Calculated properties

r²SCAN predicts that the recoil ejection of SiCl from the surface of Cl-modified (100) Si (2×1 reconstruction, starting termination of 1 OH + 1 H per dimer, OH on one side of the row only, 3.4 Cl-for-OH substitutions per nm²) (SiCl with 3 Si-Si bonds to the surface given a translational kick straight out along the normal, its Si starting 1.95 Å under the highest atom, in a 1.18 nm² cell at 0 K) (remark: Bader's method divides the host's own bonds unreliably) has a Bader partial charge on the recoil silicon atom before it is kicked of 0.63 e and a mean partial charge from Bader analysis on the silicon attached to it before momentum transfer of 0.25 e.